Compound & Symmetry & System & Theory & Remark & Surface energy [J/m2] \\
\hline
Pb2SSe & P4/mmm & (110) surface, 6.0 Å film & WC & doubtful: it includes the strain energy of another functional's geometry & 0.18 \\
titanium orthosilicate(010) & Cmmm, No. 65 & 15.6 Å film & SCAN & doubtful: it includes the strain energy of another functional's geometry & 1.32 \\
MnFe6 & C2/m & (100) surface, 4.4 Å film & DFT (PBEsol) & doubtful: it includes the strain energy of another functional's geometry & 3.41 \\
zinc-blende InSb & F-43m & (110) surface, 7.0 Å film & r2SCAN meta-GGA & doubtful: it includes the strain energy of another functional's geometry & 0.47 \\